First-principles data

At the ωB97X-D3(BJ) level, gaseous TeOF⁺ (singlet, cation of: fluorooxotellurium) shows a Te–O distance of 1.729 Å, a Te–F distance of 1.832 Å and an angle subtended at Te by F and O of 103 degrees.